With r²SCAN + SOC, we obtain for holes in tetragonal MgSnO₃ in I4/mcm a (S²σ/τ)_max at T = 300 K of 58 ×10¹⁰ W/(m K² s), a (S²σ/τ)_max at T = 600 K of 70 ×10¹⁰ W/(m K² s) and a (S²σ/τ)_max at T = 900 K of 67 ×10¹⁰ W/(m K² s).

Calculations on holes in Zr3N4 in Fd-3m with r²SCAN + SOC (remark: The undoped crystal's own electrons and holes change the coefficient by 10 μV/K or more up to 10¹⁸ per cm³ at 900 K, and the second set's often at heavier doping and lower temperature too. Those values hang on the gap, and on giving electrons and holes the same relaxation time. r2SCAN usually makes a gap too narrow. HSE06 gives these bands a gap of 1.59 eV) yield a (S²σ/τ)_max at T = 300 K of 26 ×10¹⁰ W/(m K² s), a (S²σ/τ)_max at T = 600 K of 75 ×10¹⁰ W/(m K² s) and a (S²σ/τ)_max at T = 900 K of 100 ×10¹⁰ W/(m K² s).

With r²SCAN + SOC, we obtain for electrons in MgZn3F8 in Cm a (S²σ/τ)_max at T = 300 K of 3.0 ×10¹⁰ W/(m K² s), a (S²σ/τ)_max at T = 600 K of 8.5 ×10¹⁰ W/(m K² s) and a (S²σ/τ)_max at T = 900 K of 15 ×10¹⁰ W/(m K² s).

With r²SCAN + SOC, we obtain for holes in 2H-WTe₂ in P6₃/mmc (remark: The undoped crystal's own electrons and holes change the coefficient by 10 μV/K or more up to 10¹⁹ per cm³ at 900 K, and the second set's often at heavier doping and lower temperature too. Those values hang on the gap, and on giving electrons and holes the same relaxation time. r2SCAN usually makes a gap too narrow. HSE06 gives these bands a gap of 0.98 eV) a (S²σ/τ)_max at T = 300 K of 7.2 ×10¹⁰ W/(m K² s), a (S²σ/τ)_max at T = 600 K of 17 ×10¹⁰ W/(m K² s) and a (S²σ/τ)_max at T = 900 K of 28 ×10¹⁰ W/(m K² s).

Calculations on holes in rhombohedral Rh₂(SO₄)₃ in R3̄ with r²SCAN + SOC (remark: The holes are so heavy that they may hop rather than move in bands, which the calculation assumes) yield a (S²σ/τ)_max at T = 300 K of 3.9 ×10¹⁰ W/(m K² s), a (S²σ/τ)_max at T = 600 K of 4.3 ×10¹⁰ W/(m K² s) and a (S²σ/τ)_max at T = 900 K of 4.6 ×10¹⁰ W/(m K² s).

Calculations on holes in monoclinic TaAs₂ in C2/m with r²SCAN + SOC (remark: The undoped crystal's own electrons and holes change the coefficient by 10 μV/K or more up to 10²⁰ per cm³ at 300 K, up to 10²⁰ at 600 K and up to 10²¹ at 900 K, and the second set's often at heavier doping and lower temperature too. Those values, of which some even have their sign reversed, hang on the overlap, and on giving electrons and holes the same relaxation time. r2SCAN can close a real gap. HSE06 gives these bands no gap) yield a (S²σ/τ)_max at T = 300 K of 5.5 ×10¹⁰ W/(m K² s), a (S²σ/τ)_max at T = 600 K of 15 ×10¹⁰ W/(m K² s) and a (S²σ/τ)_max at T = 900 K of 23 ×10¹⁰ W/(m K² s).

With r²SCAN + SOC, we obtain for holes in rhombohedral As₂Se₂S in R3m (remark: The undoped crystal's own electrons and holes change the coefficient by 10 μV/K or more up to 10¹⁸ per cm³ at 600 K and up to 10¹⁹ at 900 K, and the second set's often at heavier doping and lower temperature too. Those values hang on the gap, and on giving electrons and holes the same relaxation time. r2SCAN usually makes a gap too narrow. HSE06 gives these bands a gap of 0.97 eV) a (S²σ/τ)_max at T = 300 K of 28 ×10¹⁰ W/(m K² s), a (S²σ/τ)_max at T = 600 K of 61 ×10¹⁰ W/(m K² s) and a (S²σ/τ)_max at T = 900 K of 87 ×10¹⁰ W/(m K² s).

With r²SCAN + SOC, we obtain for holes in 1T-ZrSe₂ in P3̄m1 (remark: The undoped crystal's own electrons and holes change the coefficient by 10 μV/K or more up to 10¹⁹ per cm³ at 600 K and up to 10¹⁹ at 900 K, and the second set's often at heavier doping and lower temperature too. Those values hang on the gap, and on giving electrons and holes the same relaxation time. r2SCAN usually makes a gap too narrow. HSE06 gives these bands a gap of 0.80 eV) a (S²σ/τ)_max at T = 300 K of 8.6 ×10¹⁰ W/(m K² s), a (S²σ/τ)_max at T = 600 K of 24 ×10¹⁰ W/(m K² s) and a (S²σ/τ)_max at T = 900 K of 42 ×10¹⁰ W/(m K² s).